RbLuAg8Sb4 in C2/m was studied in PET-OMAD-S (machine-learned potential), where its formation energy from the elements equals -0.13 eV atom⁻¹. Within GGA-PBEsol, TiSiO4 in C2 is found to have an effective mass of electrons of 2.28 m₀.